Calculated properties

With r²SCAN+U, we obtain for PaCrO4 (Pbcn, orthorhombic) a largest spin moment within a sphere of 2.39 μB and a best other order less best altermagnet of -1.8 meV per magnetic atom. Calculations on In2SrBa3 (Pmc2_1, orthorhombic) with r²SCAN yield a largest spin moment within a sphere of 0.17 μB. With r²SCAN+rVV10, we obtain for Rb2ScNpTe4 (P2/m) a largest spin moment within a sphere of 3.82 μB. With r²SCAN, we obtain for BaAgS2O8 (P-1, triclinic) a largest spin moment within a sphere of 0.50 μB.